orthorhombic Pca2_1 Hf0.5Zr0.5O2 doped with Sn on 6.25% of the cation sites, with uncompensated vacancies on 1.56% of the O sites, stress-free, one quasi-random Hf15Zr15Sn2O63 cell, lowest unconstrained path found for polarization reversal in 32 formula units
functional: HSE06 on r2SCAN+rVV10 geometries
remark: the saddle is unconfirmed
computed energy gap (at the transition state): 4.36 eV

the reaction CHNH* → CH* + NH* on Si-terminated tetragonal WSi2(112)
functional: optB88-vdW//rev-vdW-DF2
remark: not checked against measurements; the surface itself rearranges
ΔrE for separately adsorbed species: -1.22 eV

amorphous Ta2O5 film surface with an areal OH density of 4.7/nm², (benzene)(1,3-cyclohexadiene)ruthenium adsorbed, 1.27 nm² cell, gas at 10 Pa
functional: transition-state theory on ωB97M-V//r2SCAN+rVV10
remark: not checked against measurements; one patch of a glass that a learned potential made; the slab has a lower form
log10(equilibrium coverage) of the molecularly adsorbed species at 250 °C, as a fraction of sites and with reactions neglected: -2.0

Ti(C2H5)Br3* ⟶ Ti(C2H4)Br3* + H* at the Al-terminated (110) facet of γ-phase TiAl
functional: rev-vdW-DF2
remark: this method missed its lab check; further bonds break past the saddle
activation energy from the adsorbed reactant: 0.94 eV

aqueous cleavage of the Si-Si bond of SiH3-SiH3 (a cluster model of silicon) by HF2⁻ with NH4⁺, 3 further explicit waters, etchant at 1 mol/L, its parts already together, associative path
functional: ωB97M-V/SMD//B3LYP-D4
remark: this method missed its lab check
E_elec(RC) rel. to isolated reactants: -17.1 kJ mol⁻¹
ΔE_elec of TS1 (Si-F formation) vs. separated reactants: 31.2 kJ mol⁻¹
electronic energy of the adduct intermediate relative to the separated reactants: 19.3 kJ mol⁻¹
electronic energy of the second transition state relative to the separated reactants (Si-Si breaks and H transfer): 57.7 kJ/mol
electronic energy of the product complex relative to the isolated reactants: -123.4 kJ mol⁻¹

monoclinic zirconium dioxide (P2_1/c), pair made of a H interstitial defect and substitutional La on the Zr site, charge 0, C1 symmetry
functional: r2SCAN
remark: the structure may be metastable in r2SCAN
H–O bond length at the defect: 0.982 angstrom
H···A distance (A = nearest acceptor faced by the defect H, here O): 1.785 angstrom
total spin magnetic moment: 0 μ_B

AlH2(N(CH3)2) adsorbed on Mo(110)
functional: rev-vdW-DF2
remark: this method missed its lab check
adsorption energy E_ads (negative = bound): -3.18 eV
E_f (vs. Al(s), CH4(g), NH3(g), H2(g)): -0.81 eV

dried a-SiO2 substrate with strained Si exposed at the surface and free OH at 1.4 groups/nm², reaction SiH4 → SiH3* + H*, 1.45 nm² cell
functional: r2SCAN+rVV10
remark: one patch of a glass that a learned potential made; the slab has a lower form
interatomic distance across the newly formed H–Si bond in the relaxed product: 1.46 angstrom
interatomic distance across the newly formed Si–O bond in the relaxed product: 1.64 angstrom

sapphire (aluminum oxide), pair made of a H interstitial defect and substitutional Cl on the O site, charge +2, C1 symmetry, local vibrational mode: the highest of 3, mainly a stretch of O-H
functional: HSE06 at r2SCAN's lattice
remark: rough, as the stretch pulls hard on its neighbours
harmonic wavenumber: 3389 cm-1

Ni(C2H4)Cl* → NiCl* + C2H4* on Al/Ni-terminated NiAl(110)
functional: optB88-vdW//rev-vdW-DF2
remark: the same calculation in rev-vdW-DF2 missed its lab check; only an estimate, as no saddle converged
activation energy from the adsorbed reactant: 0.88 eV

Co(tmeda)Cl2* + AlH3* → Co(tmeda)Cl* + AlH3Cl* on the Al/Co-terminated CoAl(110) surface, tmeda: tetramethylethylenediamine
functional: optB88-vdW//rev-vdW-DF2
remark: this method puts whole depositions too far uphill
ΔrE for separately adsorbed species: -0.84 eV

low-density amorphous InGaZnO4 (5.53 g/cm³), Zn atom (bonded to 5 O at 1.96 to 2.15 Å), defect-free, quenched sample 7
functional: HSE06 on r2SCAN geometries
remark: such values missed their lab check; a learned potential made the glass
⁶⁷Zn quadrupole coupling C_Q (eQV_zz/h): 15.0 MHz

an NbOI2-type monolayer of NbOI2, at +2% biaxial strain, relaxed from a polar start
functional: HSE06 on r2SCAN+rVV10 geometries
remark: not checked against measurements
valence band maximum relative to the vacuum above (at X): -5.908 eV
Y-valley conduction band edge Ec relative to the vacuum level on the upper side: -3.990 eV

the gas-phase reaction Ta(nPr)Cl4 → TaCl4 + nPr
functional: r2SCAN-D4//PBE0-D3(BJ)
bond dissociation enthalpy at 298 K: 203.7 kJ mol⁻¹

Lu-doped wurtzite GaN with Lu on 4.17% of cation sites, stress-free, one quasi-random Ga46Lu2N48 cell, uniform polarization reversal through the layered hexagonal structure
functional: r2SCAN
remark: not checked against measurements
polarization switching barrier: 460.6 meV per formula unit
relative energy of the reversed state (initial state = 0, dopants not redistributed): 0.0 meV per formula unit
ferroelectric polarization Ps along c, half of the total reversal 2P_s: 131.1 μC/cm²

pseudomorphic iron on iridium (111)
functional: r2SCAN+rVV10
remark: this method missed its lab check on wetting
differential formation energy per atom of monolayer 1, unstrained bulk metal reference (wetting if negative): -0.04 eV
per-atom energy of added monolayer 2 with the unstrained bulk metal as zero: -0.02 eV
per-atom energy of added monolayer 3 with the unstrained bulk metal as zero: 0.14 eV
formation energy of the first monolayer per unit area, from the bulk metal and the bare substrate: -0.10 J/m2
binding energy per atom of the first monolayer relative to free atoms (positive = bound): 4.92 eV
ΔE_bury per atom (first ML beneath one substrate layer): -0.35 eV

pristine (100) surface of TiN, reaction Mo(PhEt)2 → Mo(PhEt)* + PhEt* (Mo(PhEt)2 = bis(ethylbenzene)molybdenum) at a full inhibitor layer of bis(dimethylamino)dimethylsilane (bound by SiMe2(NMe2)2 → SiC4H12N* + C2H6N*; 1.1 per nm²), less one molecule per cell,, 1.78 nm² cell, gas at 10 Pa
functional: transition-state theory on optB88-vdW//r2SCAN+rVV10
remark: not checked against measurements; a structure isn't fully relaxed; from a constrained structure, not a true saddle; with estimated vibrations
log10 of the reactive sticking probability at 250 °C: 0.0

aluminum vacancy defect on the Al-terminated (111) surface of Al2Lu (Strukturbericht C15), ideal cut, lowest-energy termination
functional: PBEsol
remark: not checked against measurements
effective formation energy for the stoichiometric composition of the bulk at 300 °C, relative to that bulk: 1.01 eV

MgO(100) slab with 11.4 HF per nm² adsorbed on its originally bare surface, 1.41 nm² cell
functional: r2SCAN+rVV10
remark: a rebuilt layer, which a real surface needn't reach; from a provisional projection
mean H-O ICOHP for added H bonded to 1 O: -9.60 eV
ICOBI-derived mean bond order of H–O bonds formed by added H having 1 O in the first coordination shell: 0.79

gaseous W(O)H2⁺, cation of: dihydridooxotungsten
functional: ωB97M-V//ωB97X-D3(BJ)
ground-state 2S + 1 value: 2

Hf substituting for one Al atom in the top layer of Al/Sc-terminated Al3Sc(111)
functional: r2SCAN+rVV10 on rescaled rev-vdW-DF2 geometries
remark: the same calculation in rev-vdW-DF2 missed its lab check on pure metals
E_f(Hf_Al) with respect to solid Hf and Al: 1.15 eV
energy of the impurity at this site relative to the same kind of site 4.9 Å deep (negative means more stable here): -0.13 eV

Si-terminated fluorite NiSi2(111) under a thin melt-quenched SiC layer, layer of 44 atoms per nm², mean of 2 samples, cut with its top layer 0.78 Å above the next (Ni) layer, 151 Å² surface cell
functional: r2SCAN
remark: a learned potential made the layer
average interfacial Ni-C bond length (added atoms to substrate): 2.18 angstrom
average interfacial Ni-Si bond length (added atoms to substrate): 2.54 angstrom
average interfacial Si-C bond length (added atoms to substrate): 1.94 angstrom
⟨d(Si–Si)⟩ for adsorbate–substrate bonds: 2.44 angstrom

wurtzite AlN with Ga on 4.17% of the cation sites and Lu on 4.17% of the cation sites, stress-free, one quasi-random Al44Ga2Lu2N48 cell
functional: HSE06
remark: the same calculation in r2SCAN+rVV10 missed its lab check
ε∞,⊥: 4.26
ion-clamped dielectric constant parallel to c: 4.43

gas-phase dissociative ionization e⁻ + Hf(vinyl)4 → Hf(vinyl)3⁺ + C2H3 + 2 e⁻
functional: r2SCAN-D4//ωB97X-D3(BJ)
remark: not checked against measurements
thermochemical onset at 0 K: 9.14 eV